DFT results

Formula  Space group  Method  Result
NaBeVS3  Cmcm  DFT (r2SCAN)  electron effective mass for density of states calculations 2.7 m₀; conduction-band effective DOS at 300 K 1.1e+20 cm^-3; E(next same-spin CB) − E(lowest CB) 0.83 eV; valence-band hole effective mass 1.8 m₀; hole DOS effective mass 4.5 m₀; N_V (300 K) 2.4e+20 cm^-3
LaGaSe2  C2  hybrid DFT (HSE06)  computed energy gap 0.48 eV
CuFeAsO6  C2/c  r2SCAN+U  critical temperature for antiferromagnetic order 28 K; mean-field ordering temperature 49 K; Curie–Weiss θ -37 K; bandwidth of the spin-wave dispersion 28 meV; fastest spin-wave speed 4.1 km s⁻¹; minimum spin-wave velocity 1.1 km s⁻¹
ZnSbN  Cm  r2SCAN+rVV10  V/N 23.3 Å^3/atom
Sc4GaGeC2  P-6m2  DFT (r2SCAN)  abs(C_Q) for Ge 134 MHz; frequency of the uppermost Ge NQR line 22.4 MHz; electric field gradient V_zz at C 0.49 ×10²¹ V/m²; EFG asymmetry parameter η at the C site 0.00
RbAl(SeO4)2  P-3m1  DFT (r2SCAN)  electric field gradient V_zz at Rb 1.35 ×10²¹ V/m²; EFG asymmetry parameter η at the Rb site 0.00; abs(C_Q) for Rb 4.37 MHz; frequency of the uppermost Rb NQR line 2.18 MHz; electric field gradient V_zz at Al 0.28 ×10²¹ V/m²; EFG asymmetry parameter η at the Al site 0.00
Sc3InO  Pmmm  DFT (r2SCAN)  C11 171 GPa; C12 61.6 GPa; C13 35.0 GPa; C22 202 GPa; C23 58.7 GPa; C33 180 GPa
CaYGa4  P6/mmm  DFT (r2SCAN)  density of states at the Fermi level 0.24 per eV per atom